Simulation summary

formula; symmetry; case; theory; hole mobility μh along the most favorable axis, calculated with full matrix elements [cm² V⁻¹ s⁻¹]; basal-plane hole mobility (tetragonal, trigonal or hexagonal crystal) [cm² V⁻¹ s⁻¹]; hole mobility parallel to the c axis of a uniaxial crystal [cm² V⁻¹ s⁻¹]; μW for holes [cm² V⁻¹ s⁻¹]; momentum scattering time of holes [fs]; abs(S) at nh = 10¹⁸ cm⁻³ (same model) [uV/K]
LiAl3SiAs2; P3m1; carriers: holes; PBEsol, with HSE06's band energies; 270; 270; 28; 99; 47; 400